Simulation summary

Formula & System & Theory & Wiberg bond order from B to the ligand's alcohol O & Lowest Wiberg bond index (WBI) among the B–carboxyl O bonds & Largest Wiberg bond index between B and a carboxyl O of the ligand & B–OH Wiberg bond index \\
\hline
B(C₆H₅O₇)(OH)⁻ (aq) & tetrahedral, singlet, ligand bound by 1 alcohol O and 2 carboxyl O, protonated at carboxyl O; ligand, in any protonation state: citrate & ωB97M-V/SMD//B3LYP-D4 with no outer waters & 0.72 & 0.62 & 0.68 & 0.93 \\